Simulation summary

Crystal & Symmetry & Case & Functional & Remark & Result \\
\hline
free pair of neutral neon and phosphorus atoms & - & lowest electronic state found, relative to the separate atoms & scalar-relativistic CCSD(T) & not checked against measurements & interaction potential at an internuclear distance of 2.4 Å 0.463 eV; interaction potential at an internuclear distance of 2.6 Å 0.232 eV; interaction potential at an internuclear distance of 2.8 Å 0.111 eV; interaction potential at an internuclear distance of 3 Å 0.050 eV \\
aqueous Ge(OH)2F-SiH3 + F⁻ reaction (Ge–Si cleavage, SiGe cluster model) & - & 3 further explicit waters, etchant at 1 mol/L, associative path & PBE0-D3(BJ)/SMD//B3LYP-D4 & this method missed its lab check; B3LYP-D4 and ωB97M-V disagree, so the saddle may be misplaced; ωB97M-V's barriers for Ge and SiGe are far above those from measured etch rates & free energy of activation ΔG_act (25 °C, max. rise from reactants or any prior minimum) 151.4 kJ/mol; log10 of the Eyring rate constant per bond (s⁻¹) at 25 °C and 1 M etchant -13.7 \\
[FeF3(H2O)3] (solvent: water) & - & octahedral, sextet & B3LYP-D4/C-PCM with no outer waters & - & length of the Fe–F bond 1.870 angstrom; Fe–O_w bond distance 2.180 angstrom \\
aqueous GeH(OH)2-SiH3 + F⁻ reaction (Ge–Si cleavage, SiGe cluster model) & - & 3 further explicit waters, etchant at 1 mol/L, associative path & PBE0-D3(BJ)/SMD//B3LYP-D4 & this method missed its lab check; the change with temperature is unreliable; ωB97M-V's barriers for Ge and SiGe are far above those from measured etch rates & log10 of the Eyring rate constant per bond (s⁻¹) at 80 °C and 1 M etchant -7.8 \\
wurtzite GaN & - & point defect Mo_Ga, charge +1, 2 unpaired electrons & PBEsol (partly with r2SCAN force constants) + T-matrix & not checked against measurements; the defect's scattering is probably a little low; a weak resonance can come from the cell's size; leaves out scattering by the defect's spin or reorientation; from a small supercell, whose images affect the defect strongly & frequency of resonant phonon scattering 3.0 THz \\
crystalline MgF2 & P42/mnm & etch reaction MgF2(s) + HNMe2(g) → MgF(NMe2)(g) + HF(g) & HSE06-D3(BJ)//r2SCAN+rVV10 & only r2SCAN+rVV10 has a lab check's verdict & overall energy of reaction per atom etched 5.61 eV \\
GaN (wurtzite), La content 16.7% of cation sites & - & (0001) film at 0% biaxial strain, one quasi-random Ga40La8N48 cell & DFT-LDA & the same calculation in r2SCAN+rVV10 missed its lab check & high-frequency dielectric constant perpendicular to the c axis 6.66; ε∞ (E ∥ c) 6.74 \\
amorphous SiO2 slab with an areal density of 4.1 OH per nm² & - & etch step (*O)2SiF(OH) + HF(g) + HF(g) → (*O)2SiF2 + HF(g) + H2O(g) (HF replacing OH, with a second HF as the proton's relay), at a site where one Si atom starts bonded to F at 1.59, O at 1.59, O at 1.61, O at 1.63 Å, 1.45 nm² cell & transition-state theory on rev-vdW-DF2//r2SCAN+rVV10 & r2SCAN+rVV10 missed its lab check on barriers; one patch of a glass that a learned potential made; one site of one small amorphous model; the products lie above the transition state; the reference surface relaxed to a lower form; the surface is metastable, as it has a lower form & log10 of the unimolecular rate constant in s⁻¹ at 25 °C, adsorbed state to transition state 3.0; log10 of the unimolecular rate constant in s⁻¹ at 250 °C, adsorbed state to transition state 6.7; log10 of the unimolecular rate constant in s⁻¹ at 600 °C, adsorbed state to transition state 8.6 \\